Computed values

a-HfO2 with a surface OH coverage of 6.7 per nm², reaction MoOCl4 → MoOCl4* (in which the surface's O-H bond parts), in-plane cell area 1.19 nm², pressure of the gas 10 Pa by transition-state theory on rev-vdW-DF2//r2SCAN+rVV10 (remark: this method missed its lab check on sticking probabilities; a structure isn't fully relaxed; includes a rearrangement of the surface; its electronic state is in doubt; one patch of a glass that a learned potential made; other bonds change too; with estimated vibrations) => log10 of the surface reaction rate constant relative to the adsorbed state, k in s⁻¹, T = 250 °C -3.3